Compound; Space group; System; Method; Remark; Result
GeSi3; P-4m2; aluminum incorporated on the silicon sublattice (Al_Si), at the 2g position of the ordered alloy, a site surrounded by 2 Si and 2 Ge atoms at 2.38 Å on average; r2SCAN with HSE06 band edges + a hydrogenic model with r2SCAN's band mass; this method missed its lab check; "transition level above valence band (0/-1) 0.03 eV; transition level below conduction band (0/-1) 0.90 eV"
gas-phase reaction Ga(OMe)3 + NH3 → Ga(NH2)(OMe)2 + MeOH; -; -; CCSD(T)//PBE0-D3(BJ); "not checked against measurements; the saddle lies below the separated products; the reactants first form a complex; the barrier from the reactants' complex may be much higher"; activation enthalpy at 298 K (one step, from separated reactants) -23.8 kJ/mol
4H-SiC (P63mc) doped with tin to 1.3×10²¹ cm⁻³ (2.78% of the carbon sites); -; periodically repeated neutral dopants, h site coordinated by 4 Si, r2SCAN lattice constants of the pristine host, site symmetry 3m, no SOC; r²SCAN; "not checked against measurements; another form is close in energy, and other methods may prefer it; the valence band edge is ill-defined"; "theoretical mean energy of the third-lowest impurity band in the gap (above the valence band edge) 1.06 eV; theoretical bottom of the third-lowest impurity band in the gap (above the valence band edge) 0.700 eV; theoretical top of the third-lowest impurity band in the gap (above the valence band edge) 1.35 eV; filling of the third-lowest impurity band in the gap 100 %; share on Sn of the third-lowest impurity band in the gap 33 %; share on Sn's neighbors of the third-lowest impurity band in the gap 20 %"
In2PdLi; Fm-3m; geometry optimized at the r²SCAN level; r2SCAN with spin–orbit coupling + Boltzmann transport with a constant mean free path; the same calculation in r2SCAN missed its lab check; "apparent carrier density from the size of the mean Hall coefficient at 295 K 3.31 ×10²² cm⁻³; Hall mobility at 295 K per nm of mean free path 1.54 cm²/(V s)"
isolated H2S molecule on defect-free, free-standing hexagonal bilayer SiO2; -; in its well within the opening; r2SCAN+rVV10; -; "longest S-H bond length in the molecule 1.341 Å; widening of the opening (mean in-plane move of the nearest atoms away from the guest) 0.05 Å; largest displacement of an atom of the sheet 0.14 Å; net spin moment 0.00 μB"
OSG (SiCOH) with two methyl groups per three Si atoms (modeled as Si27C18O45H54); -; one CH4 molecule, TS structure, migration bottleneck in one model cell, d(center–nearest atom) = 1.69 Å in the pristine glass, shortest contact r(H···H) = 2.03 Å; r2SCAN+rVV10; the glass is a bond-switching model; harmonic wavenumber of the guest with the glass held still (13th highest mode) 210 cm-1
Mo(110) (clean surface); -; "C atom (in CO; bonded to O, and to 3 Mo of the surface; one of 2 alike) of the adsorbed product of the step Co(C5H5)(CO)* → Co(C5H5)* + CO* (earlier: CoCp(CO)2 dissociates at its bond to CO), areal coverage of 0.89 per square nanometer"; PBEsol ΔSCF on r2SCAN+rVV10 geometries; "its lab check passed, but had no case like this; the product may have lower forms"; core-level C 1s binding energy (from the Fermi level, calibrated to one measured line) 284.77 eV
Ge(001)-(2×1) with first-layer atoms of Si and all other surface sites capped by H; -; "reaction Cl* + H* → HCl(g) (recombinative desorption; both atoms leave one Si atom) with both atoms from the first of two neighbouring top atoms that aren't dimerised (SiH-Cl and SiH-H), A = 2.56 nm² per surface cell"; rev-vdW-DF2//r2SCAN+rVV10; r2SCAN+rVV10 missed its lab check on barriers; "activation barrier 2.45 eV; reverse barrier (from the adsorbed products) 0.46 eV"